First-principles data

| compound | case | functional | remark | result |
|---|---|---|---|---|
| decomposition step of surface-bound cyclic C(CHCH3)CHCHCHCH to cyclic C(CHCH2)CHCHCHCH plus adsorbed H on Rh(111) | - | rev-vdW-DF2 | this method missed its lab check | activation barrier from the adsorbed reactant 0.60 eV; energy of the transition state relative to the gas-phase reactant -3.04 eV |
| surface reaction IrI* → Ir* + I* on the Al/Ir-terminated IrAl(110) surface | - | RPBE//rev-vdW-DF2 | - | activation barrier from the adsorbed reactant 0.53 eV |
| reaction TiCl4* → TiCl3* + Cl* on Si-terminated C54-TiSi2(111) precovered with 5.9 Cl per nm² | in-plane cell area 1.36 nm² | r2SCAN+rVV10//rev-vdW-DF2 | the same calculation in rev-vdW-DF2 missed its lab check on clean surfaces' barriers; the surface itself rearranges; the layer rearranges into a higher form than its reference, and a lower one may exist | activation barrier from the adsorbed reactant 0.74 eV |
| reaction Ru(CH2CHCH2)2(cod)* → Ru(CH2CHCH2)(cod)* + CH2CHCH2* on Ru(0001) | cod: 1,5-cyclooctadiene | RPBE//rev-vdW-DF2 | it probably has a faster way to split; only an estimate, as no saddle converged; the reactant is unbound in this method, so this means little | activation barrier from the adsorbed reactant 0.44 eV |
| CHCHCHCCH(ads) → CHCCHCHC(ads) + H(ads) on Si-terminated NbSi2(10-12) | - | RPBE//rev-vdW-DF2 | - | activation barrier from the adsorbed reactant 1.04 eV |
| bond scission in CHNH* yielding CNH* + H* on hexagonal MoSi2(10-11) terminated by Si atoms | - | optB88-vdW//rev-vdW-DF2 | the same calculation in rev-vdW-DF2 missed its lab check | activation barrier from the adsorbed reactant 1.52 eV |
| MoF5(a) → MoF4(a) + F(a) on the Mo(321) facet | - | r2SCAN+rVV10//rev-vdW-DF2 | the same calculation in rev-vdW-DF2 missed its lab check; it probably has a faster way to split | activation barrier from the adsorbed reactant 0.01 eV; energy of the transition state relative to the gas-phase reactant -5.24 eV |
| cyclo[CH(SiCl3)CHCHCHCH]* → cyclo[CH(SiCl2)CHCHCHCH]* + Cl* on Si-terminated IrSi(011) (b < a < c) | - | r2SCAN+rVV10//rev-vdW-DF2 | the same calculation in rev-vdW-DF2 missed its lab check; the barrier may be too low, as DFT didn't follow the whole path | activation barrier from the adsorbed reactant 1.67 eV; energy of the transition state relative to the gas-phase reactant -0.55 eV |
| reaction Mo((CH3)3CN)(NH3)* → Mo((CH3)3CN)* + NH3* on Mo/N-terminated β-Mo2N(001) | - | optB88-vdW//rev-vdW-DF2 | the same calculation in rev-vdW-DF2 missed its lab check | activation barrier from the adsorbed reactant 0.73 eV |
| reaction Ti(HBr)N* → TiN* + HBr* on N/Ti-terminated TiN(100) | - | r2SCAN+rVV10//rev-vdW-DF2 | the same calculation in rev-vdW-DF2 missed its lab check; freeing the products takes more than this barrier; only an estimate, as no saddle converged; a reactant or product has no intact minimum | activation barrier from the adsorbed reactant 0.20 eV |
| CCHCCHCO* fragmentation step giving CHCCHC* + CO* on an Ni(111) slab | - | r2SCAN+rVV10//rev-vdW-DF2 | the same calculation in rev-vdW-DF2 missed its lab check | activation barrier from the adsorbed reactant 0.92 eV |
| the reaction Ir(CH2CHCH2)2(CH2CCH2)* → Ir(CH2CHCH2)2* + CH2CCH2* on Ir(111) | - | RPBE//rev-vdW-DF2 | only an estimate, as no saddle converged; further bonds break past the saddle | activation barrier from the adsorbed reactant 0.01 eV |